DFT results

| Formula | Theory | Remark | Bond dissociation energy at 0 K [eV] |
|---|---|---|---|
| gas-phase dissociation Ga(NEtMe)2 → Ga(NEtMe) + NEtMe | B2GP-PLYP-D3(BJ)//ωB97X-D3(BJ) | not checked against measurements | 1.06 |
| gas-phase dissociation AlMe2(OAc) → AlMe2 + OAc | r2SCAN-D4//ωB97X-D3(BJ) | not checked against measurements | 5.61 |